First-principles data

compound	symmetry	system	theory	remark	energy of formation [eV]
tetragonal Cd1 Mg2 O4 Zn1	P4/mmm	neutral oxygen monovacancy (next to 1 Cd, 3 Mg and 2 Zn), 32-atom simulation cell, with respect to the elemental phases	r²SCAN+rVV10	doubtful: it includes the strain energy of another functional's geometry	4.99
tetragonal As1 Ge5 La8	I4̄	neutral arsenic-on-germanium antisite (site 1 of 2), 28-atom simulation cell, with respect to the elemental phases	DFT-r2SCAN	-	-1.32
monoclinic Cd1 Mg1 Te4 Zn2	Pm	neutral zinc monovacancy (site 1 of 2), 32-atom simulation cell, with respect to the elemental phases	DFT-PBEsol	-	2.40
tetragonal Ca1 Fe1 Ir1 P2	I4̄m2	neutral iridium monovacancy, 25-atom simulation cell, with respect to the elemental phases	LAK	doubtful: it includes the strain energy of another functional's geometry	1.36
CsH4AlO2F4	C2/c	neutral H interstitial, 24-atom cell, from the pure elements	AM05	doubtful: it includes the strain energy of another functional's geometry	2.66
trigonal Mo1 Nb2 Ta2 W7	P3m1	neutral tungsten monovacancy (next to 4 Ta and 4 W), 36-atom simulation cell, with respect to the elemental phases	PET-OMat-S (machine-learned potential)	-	3.72
Fe15Si	Pm-3m	neutral Fe vacancy (site 1 of 4), 32-atom cell, Fe-rich	DFT-PBEsol	-	2.39
hexagonal Mo1 Se1 Te1	P6₃mc	neutral molybdenum monovacancy, 24-atom simulation cell, with respect to the elemental phases	rSCAN	doubtful: it includes the strain energy of another functional's geometry	4.00
hexagonal Hf6 Rh1 Sn2	P6̄2m	neutral tin monovacancy, 27-atom simulation cell, with respect to the elemental phases	PET-OMat-S (machine-learned potential)	-	2.98
monoclinic Ge4 Pd3 Rh1	Pm	neutral rhodium monovacancy, 32-atom simulation cell, with respect to the elemental phases	PET-MAD-S 1.6 (machine-learned potential)	-	2.04
tetragonal Ir2 Nb3 Ru7	P4̄m2	neutral niobium monovacancy (next to 4 Ir and 8 Ru), 48-atom simulation cell, with respect to the elemental phases	DFT-r2SCAN	-	4.74
triclinic Ge1 P2 Se3 Y6	P1̄	neutral selenium monovacancy (site 1 of 2), 36-atom simulation cell, with respect to the elemental phases	PET-OMat-S (machine-learned potential)	-	4.27
TaCu2Zn3	P4/mmm	neutral Cu-on-Ta antisite, 24-atom cell, from the pure elements	GAM	-	0.66
hexagonal C1 Se1 Y2	P6₃/mmc	neutral yttrium monovacancy, 32-atom simulation cell, with respect to the elemental phases	PET-OMat-S (machine-learned potential)	-	6.35
orthorhombic In3 Ir1	Cmcm	neutral iridium monovacancy, 24-atom host supercell, In-rich regime	DFT-r2SCAN	-	0.13
Sn2Ge13Si	P3m1	neutral Sn-on-Ge antisite (site 9 of 13), 48-atom cell, from the pure elements	vdW-DF-cx	doubtful: it includes the strain energy of another functional's geometry	0.30